Simulation summary

Crystal  Space group  System  Functional  Remark  Result
Pd3Pt2NiSi3  Pm  -  LDA  -  density of states within about 0.4 eV of the Fermi level 0.243 states/eV per atom
Ta2O5 (tantalum pentoxide)  Cmmm  (010) facet, 19.5 Å thick layer  PET-OMat-S (machine-learned potential)  -  surface energy 0.62 J/m²
Mg6SeSTe4  C2/m  -  PBE+D3  -  calculated widest gap near the Fermi level 0.424 eV; calculated gap between filled and empty levels 0.424 eV
Ti2S3Se  P3m1  neutral titanium vacancy (next to 6 S), calculated in a cell of 24 atoms  PBE+D3(BJ)  -  mean outward shift of the defect site's first shell of neighbours -0.378 Å; largest shift of a host atom 0.453 Å
NbRu2Al  P4/mmm  (110) surface, 4.4 Å film  GGA-PBE  -  work function 4.55 eV
SiO2  Pna21  -  GGA-PBE  -  lattice constant a 5.137 Å; lattice constant b 7.129 Å; lattice constant c 5.097 Å
Si2SeS3  Cm  -  PET-OMAD-S+D3(BJ) (machine-learned potential)  -  formation energy -0.65 eV per atom
Mo3ReS8  Pmm2  neutral molybdenum vacancy (site 3 of 3), calculated in a cell of 24 atoms  r²SCAN+D3(BJ)  -  density of states within about 0.4 eV of the Fermi level 0.587 states/eV per atom
NbN (niobium nitride)  I41md  (110) facet, 4.1 Å thick layer  GGA-PBEsol  -  surface energy 2.95 J/m²
BiSb3Se4Te2  Pm  -  r²SCAN  -  calculated band gap 0.40 eV
(001) orthorhombic Ca3NAs surface  -  6.6 Å thick layer  PBEsol+D3  doubtful: it includes the strain energy of another functional's geometry  surface energy 1.17 J/m²
(110) zinc-blende boron phosphide surface  F-43m  9.6 Å thick layer  r²SCAN  doubtful: it includes the strain energy of another functional's geometry  surface energy 2.10 J/m²
(001) W2MoSi6 surface  C222  19.8 Å thick layer  LDA  -  work function 4.45 eV
Mg5ZnO6  Cm  neutral lithium interstitial, 36-atom supercell, elemental reference states  GGA-PBEsol  -  formation energy 1.63 eV
WSSe  -  N substituting for S in a sheet, 1 in 12  GGA-PBEsol  -  lattice constant a 3.201 Å; lattice constant b 5.534 Å; height between the outermost atoms 3.437 Å; mean distance from the doped site to its 3 nearest neighbours 1.999 Å; change in area per atom -0.463 %
Sr2GaVO6  Fm-3m  -  PBEsol+U  -  mean electron effective mass 1.58 electron masses